DFT results

monoclinic Mo$_{2}$BaTeO$_{9}$, n-type carriers / r2SCAN + SOC (remark: The electrons are so heavy that they may hop rather than move in bands, which the calculation assumes) / Seebeck coefficient at 300 K (doping 1e+18 per cm³): -778 μV/K / Seebeck coefficient at 300 K (doping 1e+19 per cm³): -580 μV/K / Seebeck coefficient at 300 K (doping 1e+20 per cm³): -382 μV/K / Seebeck coefficient at 300 K (doping 1e+21 per cm³): -190 μV/K